DFT results

1. MgZrIrIn (F-43m), -1.5% uniaxial strain along [110]: DFT (PBEsol) (remark: without LO-TO splitting) highest Γ-point phonon frequency 299 cm⁻¹
2. cubic antiperovskite Sr3GeO (Pm-3m): rev-vdW-DF2 (remark: without LO-TO splitting) highest Γ-point phonon frequency 285 cm⁻¹